Simulation summary

1. Si in Fd-3m, interstitial Cl at the 90° Shockley partial, Burgers vector 1/6⟨112⟩, line along ⟨110⟩, glide plane (111), core structure: glide set, with the double-period reconstruction, one defect per 15.4 Å of line: dielectric-dependent r2SCAN hybrid on r2SCAN geometries (remark: the same calculation in r2SCAN missed its lab check) binding energy to the dislocation (positive if they attract, charge +1) 1.81 eV
2. GaN in #186, aluminum on the gallium site at the undissociated basal-plane screw dislocation, Burgers vector 1/3⟨11-20⟩, line along ⟨11-20⟩, core structure: shuffle set, in the middle of a six-membered ring, one defect per 12.7 Å of line: DFT (r2SCAN) (remark: this method missed its lab check in Si) binding energy to the dislocation (positive if they attract, Fermi level 0.16 eV above the valence band) -0.02 eV, binding energy to the dislocation (positive if they attract, Fermi level 2.15 eV above the valence band) -0.02 eV
3. GaAs in F-43m, Cr on Ga's site at the Ga core of the 90° Shockley partial, Burgers vector 1/6⟨112⟩, line along ⟨110⟩, glide plane (111), core structure: glide set, with the double-period reconstruction, one defect per 16.0 Å of line: DFT (r2SCAN) (remark: this method missed its lab check in Si; includes the potential of a charged line, which depends on the cell) binding energy to the dislocation (positive if they attract, Fermi level 0.21 eV above the valence band) 0.78 eV, binding energy to the dislocation (positive if they attract, Fermi level 0.82 eV above the valence band) 0.47 eV
4. CSi in #186, substitutional Sn on the Si site at the Si-core 30° Shockley partial in the basal plane, 4H polytype, Burgers vector 1/3⟨1-100⟩, line along ⟨11-20⟩, glide plane (0001), core structure: glide set, with its core atoms paired along the line, one defect per 12.3 Å of line: HSE06 on r2SCAN geometries (remark: the same calculation in r2SCAN missed its lab check in Si) binding energy to the dislocation (positive if they attract, charge 0) 0.60 eV